DFT results

HfOF2 in amorphous form, reaction Hf(HCOO)* + F* + HCOOH(g) → Hf(HCOO)2* + HF(g) at a top Hf atom (originally bonded to 6 F), 1.39 nm² slab cell by RPBE//r2SCAN+rVV10 (remark: not checked against measurements; a state may be metastable; one site of one small amorphous model) => ligand uptake energy (negative = exothermic) 0.35 eV
IrO2 (P42/mnm), rutile-type structure, in tension along [110], other stresses relaxed by RPBE (remark: not checked against measurements; in r2SCAN an instability sets in before the peak) => engineering tensile strain at peak stress 12.5 %
SiH3(NiPr2) adsorbed on fluorinated bixbyite Y2O3(111), with 3.1 bridging F per nm², coverage 0.52 per nm², intact by r2SCAN+rVV10 => net atoms-in-molecules (Bader) charge on the adsorbate 0.03 e, change in vacuum level on adsorption 0.01 eV
free-standing (010) slab of polar orthorhombic (Pca21) Hf0.5Zr0.5O2 with 2 cation layers, P ∥ c, Hf/Zr layer-ordered, relaxed in-plane lattice parameters, as-cut areas, clean surfaces by one-shot HSE06 on r2SCAN+rVV10 orbitals and geometries (remark: not checked against measurements; the film left that phase as it relaxed, and what it became depends on the search; the k-mesh can miss a band edge) => E_vac − E_VBM averaged over both surfaces 9.43 eV, E_vac − E_CBM averaged over both faces 2.85 eV, calculated band-gap energy (counting any surface states) 6.58 eV
amorphous As2Se3 network, reaction As-Se + HCl → As-Cl + H-Se of one molecule with one As-Se bond, attack on As bonded to 3 Se, cleaving one typical 2.41 Å bond to Se that bridges 2 As at 93° by r2SCAN on r2SCAN+rVV10 geometries (remark: the same calculation in r2SCAN+rVV10 missed its lab check on reaction energies; a learned potential made the glass) => energy of the product minus that of the free molecule plus the empty glass 0.70 eV
a single Al adatom at a B step (with a triangular microfacet) of Re(0001) by DFT (PBEsol) (remark: the same calculation in r2SCAN+rVV10 missed its lab check on barriers) => hopping activation energy on the upper side of the step, on the terrace 0.214 eV, edge-diffusion activation barrier at the lower step edge (hop mechanism) 0.346 eV, energy barrier for an adatom at the upper step edge to hop down to the lower terrace 0.486 eV, Ehrlich–Schwoebel barrier for hopping (step-descent saddle energy minus terrace saddle energy) 0.414 eV, descent saddle-point energy for the exchange mechanism, relative to the upper-edge adsorption site 0.974 eV, Schwoebel barrier for exchange at the step edge (descent saddle less terrace saddle) 0.902 eV
adsorbed WCl5 on clean GaN(10-10), molecular adsorbate, areal density 1.01 nm⁻² by r2SCAN+rVV10 (remark: at best metastable, as a reacted form is lower in r2SCAN+rVV10) => distortion energy of the surface on adsorption 2.25 eV, ΔE_def of the adsorbate 5.31 eV, interaction energy of the deformed adsorbate and surface -11.97 eV, non-local dispersion part of the adsorption energy -0.77 eV, ΔZPE of adsorption 0.04 eV, highest-frequency harmonic mode of the adsorbate 355 1/cm
the aqueous cleavage of the Si-N bond of Si(OH)3-NHSi(NH2)3 (a cluster model of silicon nitride) by F⁻, 3 further explicit waters, etchant at 1 mol/L, associative path by ωB97M-V/SMD//B3LYP-D4 (remark: this method missed its lab check; the change with temperature is unreliable; ωB97M-V's Si-N barriers are far below those from measured etch rates) => Gibbs free energy barrier at 80 °C (largest rise from the reactants or any preceding minimum) 83.6 kJ mol⁻¹, log10 k (Eyring, per bond, k in s⁻¹, 80 °C, 1 M etchant) 0.5